Simulation summary

Formula; Symmetry; Functional; Theoretical Eg [eV]
Mg2CdZnO4; P3m1; HISS; 3.03